Calculated properties

| crystal | system | method | remark | 2D stress along the metal-oxygen chain axis (positive if tensile) [N/m] | 2D stress along the halogen-bridged axis (positive if tensile) [N/m] |
|---|---|---|---|---|---|
| NbOI2-structured monolayer NbOCl2 | +4% uniaxial strain along the halogen-bridged axis, other axis clamped, relaxed from a polar start | PBEsol | not checked against measurements | 0.26 | 2.54 |